{"compound": "Si3C", "space_group": "P31m", "method": "DFT-r2SCAN", "ρ_calc [g/cm^3]": 2.712, "mean nearest-neighbor separation [Å]": 1.918, "lattice constant a [Å]": 5.957, "cell length c [Å]": 5.755, "mean Si–neighbor distance (4 nearest neighbors) [Å]": 2.203, "mean C–neighbor distance (4 nearest neighbors) [Å]": 1.932}
{"compound": "Cu3N (tricopper nitride)", "space_group": "Pm-3m", "system": "+3% uniaxial strain along [111]", "method": "CAM-B3LYP", "theoretical energy band gap [eV]": 3.62, "measured": "unstrained Cu3N (Pm-3m): band gap 1.75 eV"}
{"compound": "francium gallium oxide FrGaO2", "space_group": "I-42d", "system": "-2.4% biaxial strain in the (001) plane", "method": "r2SCAN+D3(BJ)-ATM", "remark": "without LO-TO splitting", "highest optical phonon frequency at Γ [1/cm]": 846}
{"compound": "intermetallic La4RuIr", "space_group": "Cmmm", "method": "HSEsol", "average DOS within approximately ±0.2 eV of the Fermi level [states/eV per atom]": 0.538}
{"compound": "AlNbO4 (aluminum orthoniobate)", "space_group": "Pnc2", "method": "revPBE0", "volume per atom [Å3/atom]": 10.1}
{"compound": "tantalum vanadium silicide TaV2Si6", "space_group": "C222", "system": "on the lattice of TaNb2Si6", "method": "OFR2", "average DOS within approximately ±0.2 eV of the Fermi level [states/eV per atom]": 0.493}
{"compound": "O1-nickel(IV) oxide", "space_group": "P-3m1", "system": "+0.75% uniaxial strain along [1-100]", "method": "PBEsol+DMFT", "theoretical energy band gap [eV]": 0.93}
{"compound": "titanium selenide Ti2Se3", "space_group": "R-3c", "method": "PBEsol+DMFT", "max. long-lived d moment (PM state) [μ_B]": 0.294, "largest instantaneous d-electron local moment [μ_B]": 1.556, "mass enhancement factor": 1.309}
{"compound": "intermetallic TiCrNiAl", "space_group": "F-43m", "system": "-2.4% uniaxial strain along [001]", "method": "DFT-PBEsol", "average DOS within approximately ±0.2 eV of the Fermi level [states/eV per atom]": 1.421, "average Fermi velocity [10⁵ m/s]": 1.241, "degree of spin polarisation around EF [%]": -75.86, "largest single-site spin moment (m_max) [μ_B]": 1.046, "ΔE vs. the undeformed cell [meV per atom]": 1.990, "uniaxial tensile stress (negative in compression) [GPa]": -2.651}
{"compound": "intermetallic ZrAgGa2", "space_group": "P4/mmm", "system": "+3% biaxial strain in the (001) plane, other dimensions held", "method": "DFT (LDA)", "average DOS within approximately ±0.2 eV of the Fermi level [states/eV per atom]": 0.359, "average Fermi velocity [10⁵ m/s]": 6.270, "ΔE vs. the undeformed cell [meV per atom]": 23.51, "half-trace of the in-plane stress tensor (compression negative) [GPa]": 7.177}
{"compound": "intermetallic ZrAuCuIn", "space_group": "F-43m", "method": "HSE03", "C44 [GPa]": 66.49, "Poisson's ratio (Voigt–Reuss–Hill average)": 0.362}
{"compound": "ordered Sn2.5Ge0.5C2", "space_group": "I-4m2", "method": "DFT-HSE06", "average DOS within approximately ±0.2 eV of the Fermi level [states/eV per atom]": 0.061}